GaNi9Nb2 (P4/mmm, #123)
functional: DFT-r2SCAN
absorption cross section per unit volume of a small sphere in water from 400 to 700 nm: 8.9 μm²/μm³
absorption cross section per unit volume of a small sphere in water from 700 to 1350 nm: 2.4 μm²/μm³

ZnMg11Sr (C2/m, #12)
functional: DFT-r2SCAN
absorption cross section per unit volume of a small sphere in water from 400 to 700 nm: 8.8 μm²/μm³
absorption cross section per unit volume of a small sphere in water from 700 to 1350 nm: 2.2 μm²/μm³

Ni9CeSi2 (I41/amd, #141)
functional: DFT-r2SCAN
absorption cross section per unit volume of a small sphere in water from 400 to 700 nm: 15 μm²/μm³
absorption cross section per unit volume of a small sphere in water from 700 to 1350 nm: 3.1 μm²/μm³

Ga3Cu2Pd (Pmc21, #26)
functional: DFT-r2SCAN
absorption cross section per unit volume of a small sphere in water from 400 to 700 nm: 13 μm²/μm³
absorption cross section per unit volume of a small sphere in water from 700 to 1350 nm: 4.0 μm²/μm³

hcp Zn
functional: DFT-r2SCAN
absorption cross section per unit volume of a small sphere in water from 400 to 700 nm: 4.2 μm²/μm³
absorption cross section per unit volume of a small sphere in water from 700 to 1350 nm: 3.3 μm²/μm³

Zn7PdLa2 (P-4m2, #115)
functional: DFT-r2SCAN
absorption cross section per unit volume of a small sphere in water from 400 to 700 nm: 25 μm²/μm³
absorption cross section per unit volume of a small sphere in water from 700 to 1350 nm: 4.2 μm²/μm³

GaMoTiC (P-6m2, #187)
functional: DFT-r2SCAN
absorption cross section per unit volume of a small sphere in water from 400 to 700 nm: 12 μm²/μm³
absorption cross section per unit volume of a small sphere in water from 700 to 1350 nm: 4.6 μm²/μm³

Pd4YLa (F-43m, #216)
functional: DFT-r2SCAN
absorption cross section per unit volume of a small sphere in water from 400 to 700 nm: 15 μm²/μm³
absorption cross section per unit volume of a small sphere in water from 700 to 1350 nm: 4.3 μm²/μm³

Cu2Au2Ga (C2/c)
functional: DFT-r2SCAN
absorption cross section per unit volume of a small sphere in water from 400 to 700 nm: 22 μm²/μm³
absorption cross section per unit volume of a small sphere in water from 700 to 1350 nm: 2.5 μm²/μm³

RuTaTi2 (P4/mmm, #123)
functional: DFT-r2SCAN
absorption cross section per unit volume of a small sphere in water from 400 to 700 nm: 9.8 μm²/μm³
absorption cross section per unit volume of a small sphere in water from 700 to 1350 nm: 4.5 μm²/μm³

CuNi3FeLa (P-6m2, #187)
functional: DFT-r2SCAN
absorption cross section per unit volume of a small sphere in water from 400 to 700 nm: 15 μm²/μm³
absorption cross section per unit volume of a small sphere in water from 700 to 1350 nm: 3.9 μm²/μm³

Zn2PtLa (Cmcm, #63)
functional: DFT-r2SCAN
absorption cross section per unit volume of a small sphere in water from 400 to 700 nm: 16 μm²/μm³
absorption cross section per unit volume of a small sphere in water from 700 to 1350 nm: 6.3 μm²/μm³

Sc3Pd12Sb (P4/mmm)
functional: DFT-r2SCAN
absorption cross section per unit volume of a small sphere in water from 400 to 700 nm: 10 μm²/μm³
absorption cross section per unit volume of a small sphere in water from 700 to 1350 nm: 4.6 μm²/μm³

Sn4GaCa2 (I4/mmm, #139)
functional: DFT-r2SCAN
absorption cross section per unit volume of a small sphere in water from 400 to 700 nm: 16 μm²/μm³
absorption cross section per unit volume of a small sphere in water from 700 to 1350 nm: 2.8 μm²/μm³

Ge4P3 (R-3m, #166)
functional: r2SCAN+rVV10
absorption cross section per unit volume of a small sphere in water from 400 to 700 nm: 6.1 μm²/μm³
absorption cross section per unit volume of a small sphere in water from 700 to 1350 nm: 2.4 μm²/μm³

Rh4La2Sb3 (Cmce, #64)
functional: DFT-r2SCAN
absorption cross section per unit volume of a small sphere in water from 400 to 700 nm: 14 μm²/μm³
absorption cross section per unit volume of a small sphere in water from 700 to 1350 nm: 5.6 μm²/μm³

Ga2Ni6B (Fm-3m, #225)
functional: DFT-r2SCAN
absorption cross section per unit volume of a small sphere in water from 400 to 700 nm: 24 μm²/μm³
absorption cross section per unit volume of a small sphere in water from 700 to 1350 nm: 3.7 μm²/μm³

ZnAgLa2 (Pmm2, #25)
functional: DFT-r2SCAN
absorption cross section per unit volume of a small sphere in water from 400 to 700 nm: 22 μm²/μm³
absorption cross section per unit volume of a small sphere in water from 700 to 1350 nm: 5.3 μm²/μm³

CrTiGeC (P-3m1, #164)
functional: DFT-r2SCAN
absorption cross section per unit volume of a small sphere in water from 400 to 700 nm: 12 μm²/μm³
absorption cross section per unit volume of a small sphere in water from 700 to 1350 nm: 5.0 μm²/μm³

La2Ir4ZnSi3 (P-4m2)
functional: DFT-r2SCAN
absorption cross section per unit volume of a small sphere in water from 400 to 700 nm: 14 μm²/μm³
absorption cross section per unit volume of a small sphere in water from 700 to 1350 nm: 4.9 μm²/μm³

GaMgCa (Pmmn, #59)
functional: DFT-r2SCAN
absorption cross section per unit volume of a small sphere in water from 400 to 700 nm: 22 μm²/μm³
absorption cross section per unit volume of a small sphere in water from 700 to 1350 nm: 4.7 μm²/μm³

ThLa2K3S6 (C2/m, #12)
functional: r2SCAN+rVV10
absorption cross section per unit volume of a small sphere in water from 400 to 700 nm: 2.0 μm²/μm³
absorption cross section per unit volume of a small sphere in water from 700 to 1350 nm: 3.4 μm²/μm³

Pd8CuSi2 (C2/m)
functional: DFT-r2SCAN
absorption cross section per unit volume of a small sphere in water from 400 to 700 nm: 20 μm²/μm³
absorption cross section per unit volume of a small sphere in water from 700 to 1350 nm: 5.2 μm²/μm³

La3Ni4Zn7 (C2/m)
functional: DFT-r2SCAN
absorption cross section per unit volume of a small sphere in water from 400 to 700 nm: 16 μm²/μm³
absorption cross section per unit volume of a small sphere in water from 700 to 1350 nm: 4.7 μm²/μm³